* gaseous Al(iBu), name: isobutylaluminium: G0W0@ωB97X-D3(BJ)//ωB97X-D3(BJ) (remark: not checked against measurements) electron binding energy of occupied level 2, numbered downward from the highest with degenerate levels taken together 11.4 eV, electron binding energy of occupied level 3, numbered downward from the highest with degenerate levels taken together 11.8 eV, electron binding energy of occupied level 4, numbered downward from the highest with degenerate levels taken together 11.9 eV, electron binding energy of occupied level 5, numbered downward from the highest with degenerate levels taken together 12.6 eV, electron binding energy of occupied level 6, numbered downward from the highest with degenerate levels taken together 13.0 eV, electron binding energy of occupied level 7, numbered downward from the highest with degenerate levels taken together 13.9 eV